At the r2SCAN meta-GGA level, TiRu4Al3 (P4/mmm) (remark: doubtful: the average over energy may be far from the value at the Fermi level itself, and can even change the other way) shows a DOS within ~0.4 eV of EF of 0.692 states/eV per atom.
At the LAK level, Hf4 Se5 Te5 W1 (P3m1) (remark: doubtful: the average over energy may be far from the value at the Fermi level itself, and can even change the other way) shows a DOS within ~0.4 eV of EF of 0.261 states/eV per atom.
According to GGA-PBEsol, Ir5 Ni1 Se8 (F-43m) has a DOS within ~0.4 eV of EF of 0.513 states/eV per atom.
According to HISS, ordered CrTa0.5Nb0.5C2 (Imma) (ordered Imma structure with 62% unlike-atom pairs) (remark: not the ground state) has a DOS within ~0.4 eV of EF of 0.138 states/eV per atom, a degree of spin polarisation around EF of 20.53 % and a largest atomic spin magnetic moment of 2.633 μ_B.